{"formula": "Zr3Re8Al", "sg": "P3m1, No. 156", "xc": "DFT (LDA)", "remark": "doubtful: it includes the strain energy of another functional's geometry", "formation energy per atom [eV atom⁻¹]": -0.25}
{"formula": "Ta5Nb4Pd", "sg": "P4/mmm, No. 123", "case": "(101) facet, film thickness 12.8 Å", "xc": "r2SCAN+SOC", "specific surface energy [J m-2]": 2.66}
{"formula": "Cu2ZnSnS4", "sg": "I-4", "case": "Ni substituting for Zn, 1 in 4", "xc": "DFT-r2SCAN", "net spin magnetisation per cell [μ_B]": 2, "maximum local spin moment [μ_B]": 1.119}
{"formula": "TaNb2MoC2", "sg": "P3m1, No. 156", "case": "Si substitutional on C (Si(C)) (next to 6 Nb), substituted fraction x = 1/8", "xc": "DFT-r2SCAN", "lattice constant a [angstrom]": 3.153, "unit cell dimension c [angstrom]": 9.807, "average of the 6 shortest interatomic distances from the doping site [angstrom]": 2.347, "atomic volume change ΔΩ/Ω0 [%]": 3.403}